rev-vdW-DF2 gives Hf₄TaSe₈Te₂ in P3m1 a density of states within about 0.4 eV of the Fermi energy of 0.296 states/eV per atom.
PET-MAD-S 1.6+D3(BJ) (machine-learned potential) predicts that C10H8BF2N2 in P-1 has a lowest optical-branch frequency at the BZ center (negative for an imaginary mode) of 34.50 cm-1.
DFT-HSE06 gives Sc₂AuAl in P4/mmm a C33 of 116.4 GPa and a C44 of 72.58 GPa.
rSCAN gives InAl₂ in P3̄m1 (remark: doubtful: it includes the strain energy of another functional's geometry) an enthalpy of formation of 0.17 eV atom⁻¹.